Computed values

| crystal | symmetry | system | functional | work function [eV] |
|---|---|---|---|---|
| CrAl3 | - | (0001) film, about 9 Å thick, with In for the outermost Al | DFT-PBEsol | 3.96 |
| N1 V2 Zn1 | R-3m, #166 | (11-20) slab, thickness t = 7.1 Å | DFT (r2SCAN) | 3.75 |